DFT results

At the r2SCAN+U level, CoBaO3 [No. 57] shows a magnetic moment per atom of 0.0 μB per atom.
At the HSE06 level, BeRb3Cl5 [No. 225] shows a computed minimum direct band gap of 5.92 eV.
According to PBE, Bi2Pt3S2 [No. 199] has an E_form of -0.3 eV/atom.
According to r2SCAN+rVV10, AgBiP2S6 [P-1] has an E_form of -0.4 eV/atom.
According to r2SCAN, YCo2Si2 [I4/mmm] has a shear modulus of 109 GPa and a Young's modulus of elasticity of 266 GPa.
At the r2SCAN level, Cr2V3Se6 [R3] shows an E_form of -1.0 eV/atom.
At the r2SCAN+D4 level, Si2N2H3Cl13 [No. 1] shows a density of 1.85 g/cm^3.
At the HSE06 level, Pd2Se3S [No. 164] shows a computed bandgap energy of 0.0 eV.
At the r2SCAN level, PtTl2F6 [No. 225] shows an E_form of -1.8 eV/atom.
At the PBE level, RbCs4Cl5 [No. 63] shows an average volume per atom of 53 Å3/atom.
According to r2SCAN+U, KTl2MoF6 [Fm-3m] has a density of 5.89 g/cm^3 and a decomposition energy (negative if stable) of 10 meV atom⁻¹. Experimentally, it has a density of 6 g/cm³ (elpasolite, powder).
At the r2SCAN+U level, Mn2OCl2 [Fddd] shows an E_form of -1.7 eV/atom.
According to PBE, SrTl2SiS4 [No. 40] has a magnetic moment per atom of 0.0 μB per atom.
According to r2SCAN, HfZnO3 [No. 161] has an E_form of -2.9 eV/atom.
At the r2SCAN+U+rVV10 level, Cr2Cs2Cl5F [No. 9] shows a max. atomic moment of 3.12 Bohr magnetons, a saturation magnetic polarisation Js of 0.00 T and an energy by which FM order is favored over the best competing order of -8 meV per magnetic atom.
According to r2SCAN, Pt2TiGa [P63/mmc] has a magnetic moment per atom of 0.0 μB per atom.
At the HSE06 level, CaRbF3 [No. 123] shows a computed bandgap energy of 7.9 eV. When CaRbF3 (perovskite, Pm-3m) is measured, the band gap is 10.8 eV (impurity luminescence excitation spectrum).
According to r2SCAN, ReAgO4 [No. 12] has an E_form of -1.4 eV/atom. As measured, ReAgO4 (I41/a) has a formation enthalpy of -736.38 kJ/mol, or -1.272 eV/atom.
At the r2SCAN level, VRuSr2O6 [No. 225] shows an average volume per atom of 12 Å3/atom.
At the r2SCAN level, AuRh5Sc2B2 [No. 123] shows a computed bandgap energy of 0.0 eV.
According to r2SCAN, Pd3MnO8 [No. 166] has a density of 5.57 g/cm^3, a decomposition energy (negative if stable) of 45 meV atom⁻¹ and a cohesion energy of 3.98 eV/atom.
At the r2SCAN level, UBN [Cmcm] shows a density of 12.22 g/cm^3, a decomposition energy (negative if stable) of -39 meV atom⁻¹, a cohesion energy of 6.70 eV/atom and a Fermi-level density of states of 0.28 per eV per atom. As measured, it has a density of 12.39 g/cm³ (orthorhombic, X-ray density from lattice parameters, X-ray diffraction).
At the r2SCAN+rVV10 with independent particles and HSE06's gap level, SnTiSe3 [No. 62] (gap: HSE06, wavelength: 589, thickness: 500) shows an IPA optical dielectric constant of 14.52.
At the r2SCAN level, MnCoSi2N4 [No. 82] shows a max. atomic moment of 3.73 Bohr magnetons, a saturation magnetic polarisation Js of 0.28 T and an energy by which FM order is favored over the best competing order of -302 meV per magnetic atom.
At the HSE06 level, CsAsTeO6 [No. 149] shows a computed minimum direct band gap of 5.17 eV.
At the HSE06 level, antiperovskite Sr3GeO [No. 62] shows a computed bandgap energy of 0.8 eV.
At the PBE level, K3CrO4 [I-42m] shows a magnetic moment per atom of 0.1 μB per atom.
According to HSE06, FrLiMgI4 [Ama2] has a computed minimum direct band gap of 4.91 eV.
At the r2SCAN level, AgP2O6 [No. 4] shows a magnetic moment per atom of 0.0 μB per atom.
According to HSE06, WTaNaH6 [No. 216] has a computed bandgap energy of 1.6 eV.
At the HSE06+D3 level, NaLi2AuO2 [Ibam] shows a computed minimum direct band gap of 2.64 eV and a density of 6.72 g/cm^3.
At the r2SCAN level, AlNaK2F6 [No. 225] shows an ε∞ (r2SCAN) of 1.95.